Simulation summary

With r2SCAN meta-GGA, we obtain for a neutral V_N center in RbB4CN3 (P63/mmc) (N-rich) a formation energy E_f of 7.3 eV.
Calculations on a neutral Ni vacancy in W2NiPt3 (Pmma) (Ni-rich) with r2SCAN meta-GGA yield a formation energy E_f of 1.8 eV.